Simulation summary

LuLiTe₂ (#156) by r2SCAN => crystal density 5.97 g/cm³, decomposition energy (negative if stable) 23 meV/atom, energy of cohesion 4.05 eV/atom
BiSb₂Se₄(011) slab (#63) by r²SCAN+rVV10 => surface energy 0.3 J m⁻²
GaCd₂CuTe₄ (#121) by Boltzmann equation in r²SCAN+rVV10 => proportion of κL due to wave-like phonon tunnelling at 300 K (Boltzmann equation, r2SCAN) 2.36 %, ratio of maximum to minimum directional lattice thermal conductivity at 300 K from the Boltzmann transport equation with the r2SCAN functional 1.19, worst-direction phonon thermal conductivity kph at 300 K (Boltzmann transport, r2SCAN) 3.80 W/(m K), mean phonon Γ/ω (r2SCAN+vdW, 300 K) 1.8 %, r2SCAN BTE lattice thermal conductivity at 300 K, averaged over x, y and z 4.29 W/(m K)
DyPt2Si (Pnma) by r2SCAN => formation energy from the elements -1.3 eV/atom
TaTiFeO₆ (#102) by r²SCAN+U => crystal density 6.44 g/cm³, decomposition energy (negative if stable) 15 meV/atom
LaTeCl (#62) by HSE06 => computed minimum direct energy gap 1.51 eV
SrSiO3 (R-3m) by r2SCAN => computed E_gap 5.5 eV
Sr₂Nb₂O₇ (strontium pyroniobate) (#36) by r2SCAN => crystal density 5.15 g/cm³, decomposition energy (negative if stable) -9 meV/atom, energy of cohesion 6.50 eV/atom [measured: density = 5.1 g/cm³ (X-ray density)]